Computed values

Crystal & Case & Theory & Remark & Core-level C 1s binding-energy shift (relative to C bonded to H and 2 N in gaseous imidazole) [eV] & Initial-state part of the C 1s shift (relative to C bonded to H and 2 N in gaseous imidazole) [eV] & Final-state (screening) part of the C 1s shift (relative to C bonded to H and 2 N in gaseous imidazole) [eV] \\
\hline
amorphous SiO2 with 4.1 OH per nm² & C atom (in a molecule with no bond to the surface; bonded to H and 2 N) of intact adsorbed imidazole, coverage 0.69 per nm² & r²SCAN ΔSCF on r²SCAN+rVV10 geometries & not checked against measurements; one small patch, and a learned potential made the glass; the surface is metastable, as it has a lower form & -0.09 & 0.77 & -0.86 \\